Simulation summary

| Formula | System | Method | Remark | Result |
|---|---|---|---|---|
| Ru(0001) with O adatoms occupying 25% of the hcp hollow sites in a (2×2) array | reaction Ru(EtCp)2 → C14H17Ru* + H* (by C-H scission, on the surface's metal atoms; Ru(EtCp)2 = bis(ethylcyclopentadienyl)ruthenium) at a full inhibitor layer of (dimethylamino)trimethylsilane (bound by SiMe3(NMe2) → SiC3H9* + C2H6N*; 1.1 per nm²), surface cell area 1.76 nm², p = 10 Pa | transition-state theory on optB88-vdW//r2SCAN+rVV10 | not checked against measurements; assumes that the H is carried off; the inhibitors move aside, over an unknown barrier; with estimated vibrations | log10 of the site-normalised net rate (s⁻¹) at 150 °C, parallel reactions not considered -3.2; log10 of the site-normalised net rate (s⁻¹) at 250 °C, parallel reactions not considered -2.6; log10 of the site-normalised net rate (s⁻¹) at 350 °C, parallel reactions not considered -2.2 |
| amorphous Al2O3 with 7.2 OH per nm² | reaction O-H* + MoCl5 → O-MoCl4* + HCl at a full inhibitor layer of FC6H4NH2 (bound by FC6H4NH2 + OH* → C6H5NF* + H2O; 3.6 per nm²), 1.11 nm² cell | HSE06-D3(BJ)//r2SCAN+rVV10 | not checked against measurements; from a constrained structure, not a true saddle; one patch of a glass that a learned potential made; the adsorbed precursor is ionized, so this holds only at about one per cell; the slab has a lower form | activation barrier from the adsorbed state 2.17 eV |